Formula  Case  Functional  Remark  Bader charge of the reacting Si atom at the transition state [e]  Bader charge of the reacting O atom at the transition state [e]  Bader charge of the reacting Ti atom at the transition state [e]  Bader charge of the reacting N atom at the transition state [e]
a-SiO2 with an OH site density of 4.1 sites/nm²  reaction [C2H3O2]* + Ti(NMe2)4 → NMe2* + [C2H3O2]Ti(NMe2)3 (Ti(NMe2)4 = tetrakis(dimethylamido)titanium) at a full inhibitor layer of acetic acid (bound by AcOH + OH* → C2H3O2* + H2O; 3.4 per nm²), less one molecule per cell,, A = 1.45 nm² per cell  r2SCAN+rVV10  an unconfirmed saddle; one patch of a glass that a learned potential made; the slab has a lower form  3.31  -1.42  2.06  -1.20